First-principles data

| Formula | Case | Theory | Internuclear distance of the scissile Ge–O bond to the leaving group [Å] |
|---|---|---|---|
| the third intermediate in the aqueous cleavage of the Ge-O bond of GeCl2(OH)-OGeH3 (a cluster model of GeO2) by water | 3 further explicit waters, in pure water, associative path; at this point: adduct | B3LYP-D4/C-PCM | 1.947 |